r2SCAN+rVV10 run on HfTeO4 [Pca21, no. 29] finished: magnetic moment per atom = 0.00 μB per atom
HSE06 run on CsNaWO4 [I-4, no. 82] finished: computed lowest direct bandgap = 6.29 eV
HSE06 with charge correction, and PBE+U band edges corrected to HSE06 run on Sr–O center in Al5Ga31N36 finished: defect level (VBM = 0) = 0.6640 eV, photoluminescence energy = 2.39 eV
r2SCAN run on ordered RhSn0.5Si0.5 [Pmmn, no. 59] finished: calculated density = 8.90 g/cm3, E_compound − E_competing phases = -13 meV/atom, cohesive energy per atom = 5.40 eV per atom, total DOS at the Fermi energy = 0.29 per eV per atom
VASP (PBE) run on Si(111) with mixed Br/H/SiH3 termination (1/3 ML each) under +0.5% strain finished: ΔE_graft = -0.242 eV per site, ionisation potential I_p = 4.95 eV, vacuum level relative to the conduction band minimum = 4.40 eV
Our DFT code (PBEsol) run on HfO2: polar orthorhombic HfO2 with 1 C, 1 Ti and 1 H added, and 1 Hf removed, in charge state +1, structure e29bd9 finished: E − E_start = 0.46 eV
derived from a search for surface states (r2SCAN+rVV10) run on LiIn2S3I [Cm, no. 8] finished: surface bandgap normalized to the bulk value (both with the slab's XC functional) = 100 %
NEVPT2 run on Na3Al3(PO4)4 [P21/c, no. 14] finished: E(⁴T_2) of Cr³⁺ = 2.09 eV, Cr(III) ⁴T1(F) vertical excitation energy = 3.12 eV
r2SCAN run on NiPtSb2 [P-3m1, no. 164] finished: volume per atom = 19.0 Å3/atom
Our DFT code (PBEsol) run on Si: silicon with 2 C added and 4 Si removed, in charge state −2, structure 6be039 finished: E − E_start = 0.89 eV
r2SCAN run on TlVO3 [Pbcm] finished: magnetic moment per atom = 0.00 μB per atom
RPBE run on Ag3Pd/Pd(111) (T = 180 °C, p = 10000 Pa) finished: minimum site-exchange energy with the second layer = 0.15 eV, activation energy for O + H = 0.72 eV, ΔE‡(OH + H) = 0.68 eV